Computed values

Crystal, Functional, Remark, Result
Rb2S3(110) with a LiO(10-10) overlayer, r²SCAN+rVV10 with HSE06 band edges, -, valence offset (film less substrate) -1.01 eV; conduction offset (film less substrate) 0.96 eV
a-Ti0.6Al0.4O1.1N0.47/Si interface, r2SCAN meta-GGA, a learned potential made the glass; this method failed its lab check, insulator density 3.464 g/cm³; insulator's optical permittivity 5.112
Cu3Al(021)/BaCu2S2(100) stack, r²SCAN+rVV10, -, shortest distance across 2.31 Å; interface dipole 0.05 eV
monolayer SnS on graphite, r²SCAN+rVV10 with HSE06 band edges, "this method failed a lab check: a barrier's change between two contacts, against spectra", electron barrier 1.789 eV; hole barrier 0.349 eV
SrxPb1−xSnO3 (x = 0.5)/KNbO3 heterojunction (substrate: Sr0.5Pb0.5SnO3(001)), a dielectric-dependent hybrid with spin–orbit coupling, -, hole barrier from the first layer into the second 0.236 eV; computed first layer's gap 3.290 eV; computed second layer's gap 2.776 eV
TiPtGe(100) with a Li3N(10-10) overlayer, r²SCAN+rVV10 with HSE06 band edges, -, valence offset (film less substrate) -1.29 eV; conduction offset (film less substrate) -0.78 eV
CrB4(001)/Sb2Te3(0001) stack, r²SCAN+rVV10, -, shortest distance across 2.36 Å; interface dipole 0.22 eV
F-43m ZnTe(110) on Aea2 Si2CN4(100), r²SCAN+rVV10 with HSE06 band edges, -, valence offset (film less substrate) 1.19 eV; conduction offset (film less substrate) -2.54 eV
Mg(0001) on ThO2(111) (fluorite structure), r²SCAN+rVV10, -, spacing 2.32 Å
film of LaMg3(100) on LaOF(100), r²SCAN+rVV10 with HSE06 band edges, this method failed a lab check: a barrier's change between two metals on one substrate, electron barrier 1.78 eV; hole barrier 4.61 eV
AlxGa1−xP (x = 0.75)/AlxGa1−xP (x = 0.4375) heterojunction (substrate: GaP(001)), HSE06 with spin–orbit coupling, -, electron barrier from the first layer into the second 0.193 eV; hole barrier from the first layer into the second -0.183 eV; computed first layer's gap 2.206 eV; computed second layer's gap 2.216 eV
Ta2Ni contact on Si(001), r²SCAN with HSE06 band edges, this method failed its lab check, electron barrier 0.47 eV; hole barrier 0.65 eV